r2SCAN molecular dynamics predicts that the recoil ejection of OH from the surface of hydroxylated wurtzite ZnO(0001), with 5.6 bridging OH per nm² (COM kick to OH along the outward normal, 3 O-Zn bonds to slab, group's O at depth 0.96 Å from topmost atom, A_cell = 1.08 nm², T = 0 K) (remark: not checked against measurements) has an outward kinetic energy left to the OH once it has escaped (estimated after a recoil of 4.499 eV) of 0.14 eV, an outward kinetic energy left to the OH once it has escaped (estimated after a recoil of 4.823 eV) of 0.40 eV and an outward kinetic energy left to the OH once it has escaped (estimated after a recoil of 6.323 eV) of 1.78 eV. r2SCAN molecular dynamics predicts that the recoil ejection of OH from the surface of reconstructed OH-terminated a-InGaZnO4 surface (COM kick to OH along the outward normal, 2 O-Zn bonds to slab, group's O at depth 0.61 Å from topmost atom, A_cell = 1.16 nm², T = 0 K) (remark: not checked against measurements; a learned potential made the glass) has an outward kinetic energy left to the OH once it has escaped (estimated after a recoil of 5.342 eV) of 0.15 eV and an outward kinetic energy left to the OH once it has escaped (estimated after a recoil of 7.161 eV) of 2.08 eV.